{"compound": "La3RhBi", "space_group": "Pnma, #62", "method": "r2SCAN+rVV10", "compression modulus [GPa]": 48}
{"compound": "ScPd2Si", "space_group": "Pnma, #62", "method": "r²SCAN", "compression modulus [GPa]": 151}
{"compound": "BaPb2H2(CO3)2", "space_group": "R-3m, #166", "method": "r2SCAN+rVV10", "compression modulus [GPa]": 47}
{"compound": "CePtBi", "space_group": "F-43m, #216", "method": "r²SCAN", "compression modulus [GPa]": 87}